Simulation summary

## Hf (hafnium metal) [No. 194], interstitial Li diffusion
r2SCAN results
remark: this method missed its lab check
energy of the highest saddle above the substitutional guest: 2.23 eV